First-principles data

Crystal  Space group  System  Method  Remark  Result
(10-10) NaHg<sub>2</sub> surface  P6/mmm  13.5 Å slab  revPBE  -  average DOS within approximately ±0.2 eV of the Fermi level 0.350 states/eV per atom
Ni<sub>3</sub>AuIn<sub>2</sub>  I4mm  -  GGA-PBE  -  average DOS within approximately ±0.2 eV of the Fermi level 0.664 states/eV per atom
Pd<sub>2</sub>InAs  Pmn2<sub>1</sub>  -  GGA-PBEsol  -  average DOS within approximately ±0.2 eV of the Fermi level 0.276 states/eV per atom
HfWN<sub>2</sub>  P-6m2  -  GGA-PBE  -  average DOS within approximately ±0.2 eV of the Fermi level 0.157 states/eV per atom; average Fermi velocity 2.627 10⁵ m/s
(110) B1 indium(III) phosphide surface  -  9.7 Å slab  revPBE  -  average DOS within approximately ±0.2 eV of the Fermi level 0.603 states/eV per atom
LiAu3  -  (111) film, about 9 Å thick  DFT-LDA  doubtful  average DOS within approximately ±0.2 eV of the Fermi level 0.301 states/eV per atom
Mn2P  P-62m  (10-10) surface, 20.8 Å film  r2SCAN meta-GGA  -  average DOS within approximately ±0.2 eV of the Fermi level 0.661 states/eV per atom; spin polarization near the Fermi level -50.16 %; max. atomic spin moment m<sub>s</sub> 3.184 Bohr magnetons
rock-salt TiC  Fm-3m  (001) surface, 12.9 Å film  GGA-PBE  -  average DOS within approximately ±0.2 eV of the Fermi level 0.131 states/eV per atom